DFT results

formula; space group; case; theory; N(E) within ~0.2 eV of EF [states/eV per atom]
Hf₄C₃(11-20) surface; R-3m, rhombohedral; film thickness 4.9 Å; DFT (PBEsol); 0.623
Sc2HfGa; -; (110) film, about 9 Å thick (on the ordered crystal's own axes), with Al for the outermost Ga; r2SCAN meta-GGA; 1.176